Computed values

| formula | symmetry | theory | result |
|---|---|---|---|
| tetragonal Cu5Ag4 | No. 139 | r2SCAN | formation energy 0.05 eV per atom |
| tetragonal KIn(C2O4)2·4H2O | No. 88 | HSE06 | theoretical lowest direct bandgap 5.50 eV; theoretical SOC-corrected band gap 5.48 eV |